DFT results

hexagonal GdTaN₂ in P6₃/mmc / r2SCAN / magnetic moment per atom 1.75 μB per atom
rhombohedral Ba₃Lu₂Hf₃O₁₂ in R3 / HSE06 / volume per atom 14.4 Å³ per atom
Li6Mg3Bi4 in R3m / HSE06 / computed bandgap energy 0.55 eV
tetragonal Zr₂PdAu₃Zn₂ in P4̄m2 / PBE / modulus of rigidity (G) 9 GPa / Young's modulus of elasticity 28 GPa
matlockite-type BaIF in P4/nmm / HSEsol / computed direct gap E_g^dir 4.80 eV / theoretical density 5.60 g/cc [lab value: BaIF (P4/nmm): density 5.45 g/cm³ (Eu-doped)]
elpasolite Cs₂NaLaBr₆ / r2SCAN+rVV10 / computed bandgap energy 4.60 eV
cubic Ti₃Rh in Pm3̄n / PBE / magnetic moment per atom 0.00 μB per atom
orthorhombic Ca₂LuF₇ in Imm2 / HSE06 / ΔH_f -4.04 eV atom⁻¹
monoclinic ZrNbSe₄ in P2/m / r2SCAN+rVV10 / ΔH_f -1.23 eV atom⁻¹
full-Heusler TmNi₂Sn, spin-restricted / r2SCAN / theoretical density 10.43 g/cc / density of states at the Fermi energy 0.631 per eV per atom
tetragonal RbClF₄ in I4/mcm / r2SCAN+rVV10 / magnetic moment per atom 0.00 μB per atom
tetragonal Cs₂MnCl₄F₂ in I4/mmm / r2SCAN+U+rVV10 / largest atom-resolved magnetic moment 2.68 μ_B / magnetisation μ_0M 0.00 T / energy gain of the FM state over the most stable alternative spin configuration -3 meV per magnetic atom